Calculated properties

[the Bethe-Salpeter equation (on r2SCAN's bands)] VNICl3 [P-1]: total oscillator strength of the first bright excitonic transition = 0.25 per nm³, energy of the lowest singlet exciton relative to the lowest triplet = 240.6 meV, BSE binding energy of the lowest singlet exciton = 1.122 eV, E(first bright exciton) − E(S1) = 660 meV
[the Bethe-Salpeter equation (on r2SCAN's bands)] PbFCl-type CaHCl [P4/nmm]: total oscillator strength of the first bright excitonic transition = 0.96 per nm³, energy of the lowest singlet exciton relative to the lowest triplet = 399.2 meV, BSE binding energy of the lowest singlet exciton = 0.533 eV, E(first bright exciton) − E(S1) = 0.000 meV
[the Bethe-Salpeter equation (on r2SCAN's bands)] cubic potassium hexachlorotellurate(IV): total oscillator strength of the first bright excitonic transition = 1.66 per nm³, energy of the lowest singlet exciton relative to the lowest triplet = 1033.6 meV, BSE binding energy of the lowest singlet exciton = 0.733 eV, E(first bright exciton) − E(S1) = 0.000 meV
[the Bethe-Salpeter equation (on r2SCAN's bands)] Cu2Nb8O21 [C2/m]: total oscillator strength of the first bright excitonic transition = 0.28 per nm³, energy of the lowest singlet exciton relative to the lowest triplet = 12.8 meV, polarization-maximized oscillator strength of the lowest bright excitonic transition = 0.8 per nm³, BSE binding energy of the lowest singlet exciton = 0.280 eV, E(first bright exciton) − E(S1) = 81 meV, energy of the first non-dark singlet exciton relative to the lowest singlet = 81 meV
[the Bethe-Salpeter equation (on r2SCAN's bands)] CaI2·2H2O [C2/m]: total oscillator strength of the first bright excitonic transition = 1.21 per nm³, energy of the lowest singlet exciton relative to the lowest triplet = 191.1 meV, polarization-maximized oscillator strength of the lowest bright excitonic transition = 3.6 per nm³, BSE binding energy of the lowest singlet exciton = 1.090 eV, E(first bright exciton) − E(S1) = 0.000 meV
[the Bethe-Salpeter equation (on r2SCAN's bands)] BaYZn3GaO7 [P63mc]: total oscillator strength of the first bright excitonic transition = 0.75 per nm³, polarization-maximized oscillator strength of the lowest bright excitonic transition = 1.1 per nm³, BSE binding energy of the lowest singlet exciton = 0.331 eV, E(first bright exciton) − E(S1) = 4 meV, energy of the first non-dark singlet exciton relative to the lowest singlet = 4 meV
[the Bethe-Salpeter equation (on r2SCAN's bands)] KSb3O4Cl2 [Amm2]: total oscillator strength of the first bright excitonic transition = 0.21 per nm³, energy of the lowest singlet exciton relative to the lowest triplet = 177.2 meV, polarization-maximized oscillator strength of the lowest bright excitonic transition = 0.6 per nm³, BSE binding energy of the lowest singlet exciton = 0.323 eV, E(first bright exciton) − E(S1) = 0.000 meV, energy of the first non-dark singlet exciton relative to the lowest singlet = 0.000 meV
[the Bethe-Salpeter equation (on r2SCAN's bands)] monoclinic LiYO2 [P21/c]: total oscillator strength of the first bright excitonic transition = 0.56 per nm³, energy of the lowest singlet exciton relative to the lowest triplet = 34.2 meV, polarization-maximized oscillator strength of the lowest bright excitonic transition = 1.7 per nm³, BSE binding energy of the lowest singlet exciton = 0.468 eV, E(first bright exciton) − E(S1) = 0.000 meV, energy of the first non-dark singlet exciton relative to the lowest singlet = 0.000 meV